Simulation summary

Task: estimate the HSE12 result for Ag1 Cd1 Ga1 Se3 (space group Cm, #8) (lattice parameters set to AgCdInSe3 values).
Answer: calculated band-gap energy 1.0 eV